Simulation summary

Calculations on La2NiSi (R3m) with DFT (r2SCAN) yield a ρ(300 K) of 125 micro-ohm cm.